DFT results

[r2SCAN meta-GGA] hexagonal Ta₂V₃Si (No. 194): calculated band gap = 0.00 eV